We ran harmonic transition-state theory on RPBE//rev-vdW-DF2 on the reaction Ru(dmpd)* + H* → Ru* + Hdmpd* on Ru(10-11) (Hdmpd: 2,4-dimethyl-1,3-pentadiene, dmpd: 2,4-dimethylpentadienyl) (remark: close to its periodic image, so may depend on the cell's size; the saddle is only one stage's, and another may be higher; DFT didn't follow the whole path; an earlier saddle may be higher) and found that its log10 of the forward rate constant in s⁻¹ (200 °C, per site at unit coverages) is -3.2, its log10 of the forward rate constant in s⁻¹ (300 °C, per site at unit coverages) is -0.3, its log10 of the forward rate constant in s⁻¹ (400 °C, per site at unit coverages) is 1.7 and its log10 of the backward rate constant in s⁻¹ (300 °C, per site at unit coverages) is 3.2.
We ran harmonic transition-state theory on RPBE//rev-vdW-DF2 on the dissociation of adsorbed CCHCHCO into adsorbed CCCHCO and H on Mo(110) and found that its log10 of the forward rate constant in s⁻¹ (200 °C) is 2.6, its log10 of the forward rate constant in s⁻¹ (300 °C) is 4.5, its log10 of the forward rate constant in s⁻¹ (400 °C) is 5.8 and its log10 of the backward rate constant in s⁻¹ (300 °C, per site at unit coverages) is 3.8.